Simulation summary

According to r²SCAN, a carbon-for-oxygen substitution adjacent to a gallium-for-aluminum substitution in alpha-alumina (charge state -2) has a q_Bader(Al) for one atom 0.9 Å from the defect center of 2.46 e, a q_Bader(O) for one atom 1.5 Å from the defect center of -1.65 e, a q_Bader(O) for one atom 2.1 Å from the defect center of -1.70 e, a q_Bader(Al) for one atom 2.2 Å from the defect center of 2.49 e, a q_Bader(O) for one atom 2.3 Å from the defect center of -1.65 e and a q_Bader(Al) for one atom 2.6 Å from the defect center of 2.48 e.